According to r2SCAN+rVV10, initially bare Nb(110), after adsorbing 9.8 F per nm² (0.92 nm² cell) has a back-bond scission count per cell of 0.

According to r2SCAN+rVV10, initially pristine NbN (100), with 1.3 N per nm² replaced by O (surface unit cell of 0.78 nm²) (remark: a rebuilt layer, which a real surface needn't reach) has a back-bond scission count per cell of 1.

At the r2SCAN+rVV10 level, initially bare GaN(10-10), after replacing 2 N by 3 O at 1.0 places per nm² (surface unit cell of 0.99 nm²) shows a back-bond scission count per cell of 0.

At the r2SCAN+rVV10 level, AlN(10-10):OH,H (one OH per top Al, one H per top N) with 4.3 OH nm⁻² → Br (surface unit cell of 0.93 nm²) (remark: the starting surface has a lower form) shows a back-bond scission count per cell of 0.